Calculated properties

Task: estimate the r2SCAN+rVV10 result for Ba4PdPt in C2/m.
Answer: formation energy -0.54 eV per atom

Q: What does r2SCAN give for CuPS₃ in P4₂/mnm?
A: The formation energy is -0.31 eV per atom.

Q: What does r2SCAN+rVV10 give for TlTaOBr4 in C2?
A: The formation energy is -1.47 eV per atom.

Q: What does r2SCAN+U give for a random alloy of CaV0.25Mn0.75O3 in Pnma?
A: The formation energy is -2.65 eV per atom.

Q: What does r2SCAN give for a random alloy of Ce₀.₂₅La₀.₇₅Fe₂P₂ in I4/mmm?
A: The formation energy is -0.91 eV per atom.

When Bi2Se3 (R-3m) is measured, the formation enthalpy is -33.45 kcal/mol (298 K, thermochemical measurement).
Task: estimate the r2SCAN+rVV10 result for orthorhombic bismuth(III) selenide in Pnma.
Answer: formation energy -0.43 eV per atom

Q: What does r2SCAN give for Sr₃(BO₃)P in P6₃/mmc?
A: The formation energy is -2.57 eV per atom.

Q: What does r2SCAN give for a random alloy of La₀.₇₅Y₀.₂₅ScO₃ in Pnma?
A: The formation energy is -3.83 eV per atom.

Q: What does r2SCAN give for the hafnium vanadium iron carbide Hf₂V₄Fe₃C₃ in C2/c?
A: The formation energy is -0.50 eV per atom.

Task: estimate the r2SCAN result for a random alloy of Cu₀.₃₇₅Ag₀.₆₂₅AlS₂ in I-42d.
Answer: formation energy -0.92 eV per atom

Task: estimate the r2SCAN result for the gadolinium ruthenium phosphide GdRu₂P₂ in I4/mmm.
Answer: formation energy -1.11 eV per atom

Task: estimate the r2SCAN+rVV10 result for a random alloy of Pb₀.₈₆₇Ge₀.₁₃₃Se in Fm-3m.
Answer: formation energy -0.59 eV per atom

Task: estimate the r2SCAN+U result for a random alloy of Y₂MoMnO₇ in Fd-3m.
Answer: formation energy -2.94 eV per atom

Task: estimate the r2SCAN result for a random alloy of Ta₁.₄₇₆V₀.₅₂₄C in P-3m1.
Answer: formation energy -0.62 eV per atom

Task: estimate the r2SCAN result for a random alloy of La₀.₂₅Y₀.₇₅ScO₃ in Pnma.
Answer: formation energy -3.84 eV per atom

Task: estimate the r2SCAN+rVV10 result for Ba₂GeSe₄ in P2₁/m.
Answer: formation energy -1.60 eV per atom